First-principles data

formula & symmetry & case & method & result \\
\hline
Al4TeSeS2 & #156 & - & LDA & E$_f$ -0.7 eV/atom \\
lead selenide & - & two-dimensional (2D) nanosheet, constrained to the SnSe lattice & PBEsol & electron affinity 3.2 eV \\
SnGeSi$_2$O$_8$ & Pmmm & - & PBE+D3 & computed direct band gap 1.895 eV \\
HT-clinoenstatite magnesium metasilicate & - & - & PBE & shortest Si–X distance (X in the first shell) 1.607 angstrom; maximum first-shell bond length around silicon 1.682 angstrom \\